Crystal	Space group	Case	Method	Remark	Result
CH3C(CH3)NC(CH3)N(a) → CH3C(CH3)N(a) + CH3CN(a), CoSi(100), Co/Si termination	-	-	harmonic transition-state theory on RPBE//rev-vdW-DF2	-	log10 k_fwd (s⁻¹) at 200 °C 4.8; log10 k_fwd (s⁻¹) at 300 °C 6.2; log10 k_fwd (s⁻¹) at 400 °C 7.2; 300 °C reverse rate constant per site at unit coverages, log10(k/s⁻¹) -0.7
gaseous tris(methylcyclopentadienyl)yttrium (Y(MeCp)3)	-	Y atom (bonded to 15 C), molecule in vacuo	RPBE ΔSCF on r2SCAN+rVV10 geometries	its lab check passed, but lacked some of these elements; its calibration, in a metal, may not carry over; less sure for a transition metal in a compound	vacuum-referenced Y 3d5/2 core-level binding energy calibrated against one experimental peak 162.21 eV
low-density a-InGaZnO4 (ρ = 5.24 g/cm³)	-	Zn atom (bonded to 3 O at 1.87 to 1.94 Å), defect-free quenched configuration #6	r²SCAN	such values missed their lab check; a learned potential made the glass	⁶⁷Zn quadrupolar coupling constant C_Q 47.1 MHz; η_Q 0.48
a-In–Ga–Zn–O with cation ratio In:Ga:Zn = 1:1:2	-	O atom (bonded to 1 Ga and 2 Zn; 2.46 Å from the defect) at interstitial H (charge -1; as H on metal; nearest metals Zn at 1.7 Å, Zn at 1.9 Å, In at 2.2 Å, Zn at 2.7 Å and Ga at 3.5 Å)	HSE06 on r2SCAN geometries	such values missed their lab check; a learned potential made the glass; usually not the lowest form at this charge	C_Q (e²qQ/h) of ¹⁷O 3.69 MHz
P63mc GaN containing 1.2×10²¹ cm⁻³ of Zn_Ga substitutional defects (2.78% of Ga sites)	-	non-SOC calculation, ordered array of neutral impurities, host at its undoped r2SCAN lattice constants	LAK on r2SCAN geometries	not checked against measurements	hole–dopant coupling strength (RMS matrix element × cell volume, Δk = 0.61 Å⁻¹, 0.17 eV from the VBM) 56 eV Å³
wurtzite GaN	P63mc	Al on Ga's site next to a vacancy of Ga, charge -1, spin 1, about C1 symmetry, nucleus: Al with 4 N at 1.80 to 1.92 Å, part of the defect, 3.87 Å from the atom with the most spin	r2SCAN on HSE06 geometries	the isotropic part lacks core polarization	isotropic ²⁷Al HFCC -2.62 MHz; axial part b of the aluminum-27 hyperfine interaction (A∥ = A_iso + 2b) 0.19 MHz
monoclinic (P21/c) Hf0.5Zr0.5O2 with Sm on 12.5% of the cation sites and compensating vacancies on 3.12% of the O sites	-	stress-free, one quasi-random Hf14Zr14Sm4O62 cell	GGA-PBEsol	not checked against measurements; 4f levels left out	theoretical energy band gap (counting any defect levels) 3.63 eV
a-In–Ga–Zn–O with cation ratio In:Ga:Zn = 1:3:2	-	O atom (bonded to 2 In and 1 Ga at 1.81 to 2.17 Å), defect-free quenched configuration #4	LAK on r2SCAN geometries	such values missed their lab check; a learned potential made the glass	C_Q (e²qQ/h) of ¹⁷O 4.40 MHz
atomic O adsorbed on 4H-SiC(0001), with one OH on each top Si atom	-	coverage of 1.02 nm⁻²	r2SCAN+rVV10	an idealized termination; at best metastable, as a reacted form is lower in r2SCAN+rVV10	E_def(surface) 0.75 eV; ΔE_int of the deformed adsorbate and slab -1.21 eV; adsorption energy contribution from nonlocal vdW correlation -0.10 eV; ΔZPVE upon adsorption 0.08 eV; highest harmonic vibrational frequency of the adsorbate 983 1/cm
RhIn3	P4_2/mnm	at the r2SCAN equilibrium geometry	LAK + Boltzmann transport with a constant mean free path	not checked against measurements	[ρ(B) − ρ(0)]/ρ(0) (orbital, B ⊥ J, mean of three axes, Bλ = 100 T nm) 2.6 %; [ρ(B) − ρ(0)]/ρ(0) (orbital, B ⊥ J, mean of three axes, Bλ = 1000 T nm) 83 %; orbital LMR at B × MFP = 100 T nm (mean of three axes) 1.6 %; orbital LMR at B × MFP = 1000 T nm (mean of three axes) 40 %
gaseous [CuI]2	-	name: copper monoiodide dimer	r2SCAN-D4//ωB97X-D3(BJ)	not checked against measurements	IE_ad 8.21 eV; adiabatic electron affinity EA_ad (anion undergoes rearrangement) 1.63 eV
(100) Rh2Si surface	Pnma	outer planes as cut: Si/Rh/Rh/Rh at depths of 0.0/0.3/1.1/1.3 Å, axes: 5.5 × 3.9 × 7.4 Å	rev-vdW-DF2	not checked against measurements	surface energy 2.56 J/m2
wurtzite indium mononitride	P6_3mc	-	GGA-PBEsol	the host's gap nearly or wholly closes in this functional	In–N stretching force constant for the 4 nearest N neighbors 6.8 eV/Å²
gaseous TiF4(AsH3)	-	-	PBE0-D3(BJ)	-	Ti-F bond length (central atom to ligand) 1.753 Å; Ti-As bond length (central atom to ligand) 3.098 Å; intrinsic atomic orbital charge on the central Ti 1.74 e; central-atom Ti charge from Bader charge analysis 2.47 e
polar orthorhombic (space group No. 29) ZrO2 with La on 6.25% of cation sites, compensating V_O on 1.56% and uncompensated V_O on 3.12% of O sites	-	zero external stress, one Zr30La2O61 SQS supercell, one domain, index 1 for the long axis and 3 for the polar axis, pointing along P relative to fluorite	r²SCAN	not checked against measurements; the gap is narrow, which makes responses unsure	C44 80 GPa; C55 71 GPa; C66 101 GPa
surface-bound CH3CH(CH3)CH3 on aluminum-terminated θ-CuAl2(001)	-	-	detailed balance with unit sticking on r2SCAN+rVV10//rev-vdW-DF2	the same calculation in rev-vdW-DF2 missed its lab check on binding energies	log10(k_d/s⁻¹) for desorption at 200 °C 12.0; log10(k_d/s⁻¹) for desorption at 300 °C 12.4; log10(k_d/s⁻¹) for desorption at 400 °C 12.7
zinc-blende indium monoarsenide	F-43m	interstitial Cu atom (Cu_i), charge +1, defect conc. 1E20 cm-3, w/o free-carrier scattering	HSE06 (partly with r2SCAN force constants) + T-matrix and Boltzmann transport	the same calculation in r2SCAN missed its lab check on dopants that give free carriers; the defect's scattering is probably a little low; rough, as an atom is too loosely held to be harmonic	κ_lat at 300 K with defect-induced IFC changes alone (defect mass set to zero) 13.6 W m-1 K-1
hydroxylated (-111) surface of monoclinic HfO2 with 2.3 terminal and 2.3 bridging OH groups per nm²	-	surface O atom (bonded to Hf, and to Hf of the adsorbate; 0.1 Å above the adsorbate-free surface's top heavy atom) beside the adsorbed product of the step O-H* + O-HfCl3* → (O)2HfCl2* + HCl (earlier: HfCl4 binds at O-H and loses Cl as HCl), surface coverage 0.76 nm⁻²	PBEsol ΔSCF on r2SCAN+rVV10 geometries	its lab check passed, but had no case like this; the product may have lower forms	O 1s BE (vs. E_vac of the adsorbate-free surface, one-point calibration to experiment) 535.20 eV; O 1s CLS relative to the substrate component -0.14 eV
CF3COOH precursor or reactant on an unpassivated α-Al2O3(0001) surface	-	not dissociated, surface concentration 0.73E14 cm-2	rev-vdW-DF2//r2SCAN+rVV10	not checked against measurements; at best metastable, as a reacted form is lower in r2SCAN+rVV10; a bond of the surface opens	ΔE_ads (negative means binding) -1.14 eV
fcc iridium (311) with a clean, smooth surface	-	p(1×1) cell	r²SCAN	not checked against measurements	share of reflected electrons that change band 0.37
aqueous half-reaction [Ni(OH)(H2O)5]²⁺ + H⁺ + e⁻ ⇌ [Ni(H2O)6]²⁺	-	-	ωB97M-V/C-PCM//B3LYP-D4 with no outer waters	the same calculation in ωB97M-V/SMD missed its lab check; a ligand is largely a radical, so the oxidation state is only formal	standard electrode potential relative to the standard hydrogen electrode (SHE) 2.87 V
(10-14)-oriented CoCl2 surface	-	ligand transfer Cl* + HCOOH → HCOO* + HCl, which hands HCOO to a top Co atom (originally bonded to 5 Cl), 1.49 nm² slab cell	ωB97M-V//r2SCAN+rVV10	not checked against measurements	initial-state adsorption energy E_ads (negative values indicate binding) -0.89 eV; ΔE_rxn (separated reactants → separated products) 0.42 eV; final-state energy before desorption, relative to the separated reactants 0.01 eV; product desorption energy 0.41 eV; energy change of reaction at infinite separation of reactants and products, using the lowest-energy form of the surface found 0.18 eV
Si dangling-bond defect backed by Ge, O and Si, one each, near the interface of HfO2/SiO2 on Si0.5Ge0.5(001) strained to Si	-	0.7 Å into the Si0.5Ge0.5 from interface 1, the upper (001) face of Si0.5Ge0.5 against SiO2, total charge 0, reaction: Si• + H2O → Si-OH + H	HISS + transition-state theory with a kT/h prefactor	one path at one site in one model; the released atom ends up bonded, not free; the products have a lower arrangement; not checked against measurements	log10 of the ZPE-corrected reverse rate constant in s⁻¹ at 125 °C 0.7; log10 of the ZPE-corrected reverse rate constant in s⁻¹ at 400 °C 5.9
amorphous SiO2 slab terminated with OH at an areal density of 4.1 nm⁻²	-	etch step (*O)SiCl3 + HF(g) → *OH + SiCl3F(g) (HF breaking the last Si-O back bond; once the site has reacted with 2 HCl), fourfold-coordinated Si, initially 1.61 Å from O and 2.01/2.03/2.04 Å from its Cl neighbors, 1.61 Å bond dissociates, 1.45 nm² simulation cell	rev-vdW-DF2//r2SCAN+rVV10	not checked against measurements; a better way to the gas may need less; one patch of a glass that a learned potential made; one site of one small amorphous model; the surface is metastable, as it has a lower form	desorption energy of the gas-phase product 0.27 eV
reaction Al(OH)2(g) + e⁻ → Al(OH)(g) + OH⁺(g) + 2e⁻	-	-	r2SCAN-D4//ωB97X-D3(BJ)	not checked against measurements	thermodynamic energy threshold E_thr at 0 K 16.56 eV
gaseous GeH(OH)2	-	name: hydridodihydroxogermanium	ωB97M-V//ωB97X-D3(BJ)	-	cation relaxation energy (E_relaxed − E_neutral geometry) -1.21 eV; change in anion energy upon geometry optimization from the neutral structure -0.81 eV
polar orthorhombic (Pca21) Hf0.5Zr0.5O2 with Ga on 6.25% of the cation sites and compensating vacancies on 1.56% of the O sites	-	(111) film at 0% biaxial strain, one quasi-random Hf15Zr15Ga2O63 cell, uniform polarization reversal through the tetragonal structure	HSE06 on r2SCAN+rVV10 geometries	the tetragonal structure is distorted	theoretical energy band gap (at the transition state) 5.17 eV
gaseous PbCl2	-	name: lead dichloride	CCSD(T)//ωB97X-D3(BJ)	not checked against measurements	vertical IP 10.46 eV; IE_ad 10.04 eV; VEA 1.52 eV; adiabatic electron affinity EA_ad 1.76 eV; first VDE of the corresponding monoanion 1.93 eV
the reaction iPr-amd* + N2H4* → HiPr-amd* + NH2NH* on Cu(111)	-	HiPr-amd: N,N'-diisopropylacetamidine, iPr-amd: N,N'-diisopropylacetamidinate	rev-vdW-DF2	-	N-H separation at the saddle point for the dissociating bond 1.36 Å; N–H distance in the transition state, forming bond 1.24 Å; imaginary frequency of the transition state (magnitude, rigid slab) 935 1/cm; q_Bader(ads) at the TS -0.41 e; ZPE correction to E_a,fwd -0.12 eV
perovskite-type SrTiO3/BaTiO3 superlattice with (110) interfaces	-	3 and 1 cation planes in turn, stress-free, space group Pm, pseudocubic axes a ≤ b	GGA-PBEsol	not checked against measurements; its symmetry isn't settled	lattice parameter along the a axis 3.921 Å; lattice parameter b 3.921 Å; lattice parameter c 3.911 Å; V/f.u. 60.13 Å³; mean metal–anion–metal bridging angle between octahedra 174.7 deg; maximum lattice angle deviation from 90° 0.1 deg
the gas-phase ion-pair formation e⁻ + ScS → Sc⁺ + S⁻ + e⁻	-	-	ωB97M-V//ωB97X-D3(BJ)	not checked against measurements; unsure, as CCSD(T) disagrees	thermodynamic energy threshold E_thr at 0 K 8.91 eV
electron-induced loss of a singly charged fluorine cation from gas-phase CrO2F leaving neutral CrO2 and 2 free electrons	-	-	CCSD(T)//ωB97X-D3(BJ)	not checked against measurements; some of this molecule's thresholds have a large triples correction; spin-contaminated	thermodynamic energy threshold E_thr at 0 K 22.36 eV